| compound | space group | system | functional | isomer shift against CaSnO3 or SnO2 (Sn) [mm/s] | quadrupole splitting (Sn) [mm/s] | field gradient Vzz (Sn) [×10²¹ V/m²] | field gradient's asymmetry (Sn) |
|---|---|---|---|---|---|---|---|
| Y8Sn3GeTe4 | R-3m | 119Sn Mössbauer spectrum | r2SCAN+rVV10 | 1.89 | -0.17 | 1.96 | 0.58 |
| hexagonal La3RhIrPdSn3 | P-6 | 119Sn Mössbauer spectrum | r2SCAN | 1.80 | -0.89 | 9.41 | 0.96 |
| In3Ga12Sn | P4/mmm | 119Sn Mössbauer spectrum | r2SCAN | 2.59 | -0.78 | 9.46 | 0.00 |
| rhombohedral Au6Zn8Sn | R-3 | 119Sn Mössbauer spectrum | r2SCAN | 1.94 | -1.18 | 14.2 | 0.00 |
| tetragonal SrAg2SnSi | I4mm | 119Sn Mössbauer spectrum | r2SCAN | 1.91 | -0.11 | 1.27 | 0.00 |
| orthorhombic YAgSnS3 | Pnma | 119Sn Mössbauer spectrum | r2SCAN | 2.95 | 1.25 | -14.8 | 0.36 |
| tetragonal SrRuSn4 | I4/mcm | 119Sn Mössbauer spectrum | r2SCAN | 2.21 | -1.28 | 14.8 | 0.48 |
| hexagonal Zr5Sn3B | P63/mcm | 119Sn Mössbauer spectrum | r2SCAN | 1.73 | 1.23 | -13.6 | 0.76 |